Computed values

SrAu<sub>2</sub>ZnGe in Imm2, orthorhombic
functional: r²SCAN
states at Fermi level with spin-orbit coupling: 0.37 per eV per atom

Pd<sub>8</sub>Pt<sub>2</sub>Ge in C2/m, monoclinic
functional: r²SCAN
states at Fermi level with spin-orbit coupling: 1.08 per eV per atom

TaNiAu in Imm2, orthorhombic
functional: r²SCAN
states at Fermi level with spin-orbit coupling: 0.54 per eV per atom

DyPtGe in Pnma, orthorhombic
functional: r²SCAN
states at Fermi level with spin-orbit coupling: 0.40 per eV per atom

Pt2MnGe in Cmcm
functional: r²SCAN
states at Fermi level with spin-orbit coupling: 0.26 per eV per atom

LaCu<sub>6</sub>Au<sub>6</sub> in Immm, orthorhombic
functional: r²SCAN
states at Fermi level with spin-orbit coupling: 0.32 per eV per atom

BiTi2Se6 in C2/m
functional: r2SCAN+rVV10
states at Fermi level with spin-orbit coupling: 0.32 per eV per atom

La<sub>4</sub>Te<sub>2</sub>SeS in P2/m, monoclinic
functional: r2SCAN+rVV10
states at Fermi level with spin-orbit coupling: 0.35 per eV per atom

Nb<sub>6</sub>V<sub>2</sub>W in P-1, triclinic
functional: r²SCAN
states at Fermi level with spin-orbit coupling: 0.94 per eV per atom
cohesive energy with spin-orbit coupling: 6.08 eV/atom

Pt2Si3 in P63/mmc
functional: r²SCAN
states at Fermi level with spin-orbit coupling: 0.25 per eV per atom
cohesive energy with spin-orbit coupling: 5.38 eV/atom

VSbSe in C2/m, monoclinic
functional: r2SCAN+rVV10
states at Fermi level with spin-orbit coupling: 0.40 per eV per atom

Fe2IrSi in Immm
functional: r²SCAN
states at Fermi level with spin-orbit coupling: 0.44 per eV per atom
cohesive energy with spin-orbit coupling: 5.36 eV/atom

Rb<sub>3</sub>Pa<sub>2</sub>H<sub>2</sub>O<sub>5</sub> in I4/mmm, tetragonal
functional: r²SCAN
states at Fermi level with spin-orbit coupling: 0.83 per eV per atom

Mg<sub>2</sub>CrPt<sub>9</sub> in P4/mmm, tetragonal
functional: r²SCAN
states at Fermi level with spin-orbit coupling: 0.96 per eV per atom
cohesive energy with spin-orbit coupling: 4.94 eV/atom

La<sub>4</sub>GeTeSe<sub>2</sub> in P2/m, monoclinic
functional: r2SCAN+rVV10
states at Fermi level with spin-orbit coupling: 0.40 per eV per atom

MgPtTe<sub>2</sub> in Immm, orthorhombic
functional: r2SCAN+rVV10
states at Fermi level with spin-orbit coupling: 0.14 per eV per atom

VWMoCr in F-43m, cubic
functional: r²SCAN
states at Fermi level with spin-orbit coupling: 0.63 per eV per atom

IrPtIn<sub>2</sub> in P4/mmm, tetragonal
functional: r²SCAN
states at Fermi level with spin-orbit coupling: 0.24 per eV per atom

RhSnS<sub>4</sub> in C2/m, monoclinic
functional: r2SCAN+rVV10
states at Fermi level with spin-orbit coupling: 0.65 per eV per atom

Y<sub>4</sub>Ru<sub>3</sub>Au in P4/mmm, tetragonal
functional: r²SCAN
states at Fermi level with spin-orbit coupling: 0.47 per eV per atom

Ag3Sn in Imm2
functional: r²SCAN
states at Fermi level with spin-orbit coupling: 0.28 per eV per atom

LiLu2Ir in Fm-3m
functional: r²SCAN
states at Fermi level with spin-orbit coupling: 0.44 per eV per atom
cohesive energy with spin-orbit coupling: 4.77 eV/atom

La<sub>3</sub>Zn<sub>4</sub>Sn<sub>4</sub> in Immm, orthorhombic
functional: r²SCAN
states at Fermi level with spin-orbit coupling: 0.33 per eV per atom

Y<sub>4</sub>IrSn<sub>3</sub> in Pmm2, orthorhombic
functional: r²SCAN
states at Fermi level with spin-orbit coupling: 0.65 per eV per atom

La<sub>6</sub>GeBi<sub>2</sub>Te<sub>3</sub> in C2/m, monoclinic
functional: r2SCAN+rVV10
states at Fermi level with spin-orbit coupling: 0.39 per eV per atom

FeNi<sub>2</sub>Pt<sub>6</sub> in P4<sub>2</sub>/mnm, tetragonal
functional: r²SCAN
states at Fermi level with spin-orbit coupling: 0.63 per eV per atom
cohesive energy with spin-orbit coupling: 5.15 eV/atom

BaInSn in P6<sub>3</sub>/mmc, hexagonal
functional: r²SCAN
states at Fermi level with spin-orbit coupling: 0.22 per eV per atom

FeNi<sub>2</sub>Pt<sub>9</sub> in P4/mmm, tetragonal
functional: r²SCAN
states at Fermi level with spin-orbit coupling: 1.16 per eV per atom
cohesive energy with spin-orbit coupling: 5.15 eV/atom

CoNi2RhIr in P21/m
functional: r²SCAN
states at Fermi level with spin-orbit coupling: 1.07 per eV per atom
cohesive energy with spin-orbit coupling: 5.06 eV/atom

TaFeAl in Imma, orthorhombic
functional: r²SCAN
states at Fermi level with spin-orbit coupling: 0.49 per eV per atom
cohesive energy with spin-orbit coupling: 5.55 eV/atom

TaIrCu in Imm2, orthorhombic
functional: r²SCAN
states at Fermi level with spin-orbit coupling: 0.52 per eV per atom
cohesive energy with spin-orbit coupling: 6.32 eV/atom

Hf2Ni2Sn in Cmmm
functional: r²SCAN
states at Fermi level with spin-orbit coupling: 0.49 per eV per atom